First-principles data

Q: What does SOGGA give for Ta2V2CN (P3m1)?
A: The ΔE_f is -0.78 eV per atom.

Task: estimate the MACE-MPA-0 (machine-learned potential) result for Zr3Nb2MoN6 (P3m1).
Answer: ΔE_f -1.21 eV per atom

Task: estimate the r2SCAN+SOC result for Pb6Se3S2 (C2/m).
Answer: ΔE_f -0.43 eV per atom

Q: What does GGA-PBEsol give for Ti2HfC3 (Immm)?
A: The ΔE_f is -0.90 eV per atom.

Task: estimate the GGA-PBEsol result for HgSnZn2Te4 (I-4).
Answer: ΔE_f -0.18 eV per atom

Task: estimate the r²SCAN result for Li2PdF3Cl (Amm2).
Answer: ΔE_f -2.05 eV per atom

Task: estimate the r²SCAN result for InGa4AlNP5 (Cm).
Answer: ΔE_f -0.47 eV per atom

Q: What does HSE give for YNi3Zn2 (P6/mmm)?
A: The ΔE_f is -0.33 eV per atom.

Q: What does GGA-PBEsol give for HgN2 (C2/m)?
A: The ΔE_f is 0.11 eV per atom.

Q: What does OFR2 give for ZrNbSb (I4/mmm)?
A: The ΔE_f is -0.59 eV per atom.

Task: estimate the HSE result for ordered Zn0.5Cd0.5Te (Cm).
Answer: ΔE_f -0.60 eV per atom

Task: estimate the GGA-PBEsol result for Hf2NbGe (P4/mmm).
Answer: ΔE_f -0.38 eV per atom

Q: What does vdW-DF3-opt1 give for HfTiNbAu (P4mm)?
A: The ΔE_f is -0.29 eV per atom.

Q: What does vdW-DF-C09 give for MgTiNi4 (F-43m)?
A: The ΔE_f is -0.31 eV per atom.

Task: estimate the LDA result for CaMg2SeS2 (Immm) (remark: doubtful: it includes the strain energy of another functional's geometry).
Answer: ΔE_f -1.70 eV per atom

Task: estimate the r2SCAN+rVV10 result for Sr2MgPbTe4 (P2/m) (remark: doubtful: it includes the strain energy of another functional's geometry).
Answer: ΔE_f -1.34 eV per atom

Q: What does LDA give for ordered Ga0.5Al0.5As (Pmn2_1)?
A: The ΔE_f is -0.40 eV per atom.

Q: What does AM05 give for Na2Sb2STe2Se (P1)?
A: The ΔE_f is -0.52 eV per atom.

Task: estimate the TPSS result for Pt4Al3Sn5 (P-43m) (remark: doubtful: it includes the strain energy of another functional's geometry).
Answer: ΔE_f -0.58 eV per atom

Task: estimate the r2SCAN+rVV10 result for rhombohedral germanium telluride.
Answer: ΔE_f -0.04 eV per atom
Experiment gives it a formation enthalpy of -7.8 kcal/mol (298 K).

Q: What does r2SCAN+SOC give for Ag2Pt5Cu (I4/mmm)?
A: The ΔE_f is 0.00 eV per atom.

Q: What does LDA give for PbGe8C (R3m)?
A: The ΔE_f is 0.40 eV per atom.

Q: What does GGA-PBEsol give for ordered Cs0.5Li0.5I (Immm)?
A: The ΔE_f is -1.55 eV per atom.

Q: What does r²SCAN give for ordered Zn0.25Cd0.75Se (P-43m)?
A: The ΔE_f is -0.77 eV per atom.

Q: What does MACE-MPA-0 (machine-learned potential) give for Pt2CuZn5 (I4/mmm)?
A: The ΔE_f is -0.35 eV per atom.

Q: What does PET-OMat-S (machine-learned potential) give for Rb2SeBr4 (I4/mmm)?
A: The ΔE_f is -1.22 eV per atom.

Q: What does r²SCAN give for BaMg2As2 (I4/mmm)?
A: The ΔE_f is -1.12 eV per atom.

Task: estimate the HSE result for HfNbCSb (P63mc).
Answer: ΔE_f -0.72 eV per atom

Task: estimate the revTPSS result for ScLiO2 (R-3m) (remark: doubtful: it includes the strain energy of another functional's geometry).
Answer: ΔE_f -2.86 eV per atom

Task: estimate the r²SCAN result for BaScPdCd (R3m).
Answer: ΔE_f -0.40 eV per atom

Q: What does AM05+SOC give for GePb4C4Sn (I-4) (remark: doubtful: it includes the strain energy of another functional's geometry)?
A: The ΔE_f is 1.23 eV per atom.

Task: estimate the r²SCAN result for Mo4WRu3 (I4/mmm).
Answer: ΔE_f 0.25 eV per atom